Calculated properties

Within PBEsol on r2SCAN+rVV10 geometries, perovskite SrZrO3 with 2 Er for Zr and 1 O vacancy in 8 formula units (lowest arrangement found, stress-free, space group Pm, pseudocubic axes a ≤ b ≤ c) (remark: not checked against measurements) is found to have a site-averaged aa component of the Er Born effective charge tensor of 2.84 e, an average Er Born charge Z* parallel to b of 4.33 e, an average c-axis Born charge of erbium of 4.37 e, a site-averaged aa component of the O Born effective charge tensor of -2.66 e, an average O Born charge Z* parallel to b of -2.71 e and an average c-axis Born charge of oxygen of -2.71 e.